PtCoGe (space group P3m1, no. 156) | BEEF-vdW | near-Fermi-level density of states (DOS, window half-width ≈ 0.2 eV) 0.682 states/eV per atom | spin polarization near the Fermi level -22.67 % | largest on-site spin moment 0.851 μ_B
YbHg₃ (10-10) surface (space group P6₃/mmc, no. 194), 11.2 Å film | mBEEF (remark: doubtful) | near-Fermi-level density of states (DOS, window half-width ≈ 0.2 eV) 0.379 states/eV per atom
Nb₄Au (001) surface (space group C2/m, no. 12), 10.8 Å film | LDA | near-Fermi-level density of states (DOS, window half-width ≈ 0.2 eV) 1.096 states/eV per atom
TaW4Mo4 (space group I4/mmm), (100) surface, 14.2 Å film | HSE06 | near-Fermi-level density of states (DOS, window half-width ≈ 0.2 eV) 0.593 states/eV per atom